## reaction AlH2(hfac)* → AlH(hfac)* + H* on Ru(0001), hfac: hexafluoroacetylacetonate
harmonic transition-state theory on r2SCAN+rVV10//rev-vdW-DF2 results
remark: the same calculation in rev-vdW-DF2 missed its lab check on barriers
lg(k_fwd/s⁻¹) at 200 °C: 12.7
lg(k_fwd/s⁻¹) at 300 °C: 12.7
lg(k_fwd/s⁻¹) at 400 °C: 12.7
log10 of the backward rate constant in site⁻¹ s⁻¹ at 300 °C and unit coverages: 10.1
log₁₀ of the surface reaction probability per collision from the gas phase at 300 °C: 0.0